DFT results

r2SCAN+rVV10 run on ZnCoTe2 (space group P-4m2) finished: formation energy from the elements = -0.15 eV/atom
MACE-MPA-0 (machine-learned potential) run on Cu2EuGa2 (space group No. 129) finished: formation energy from the elements = -0.35 eV/atom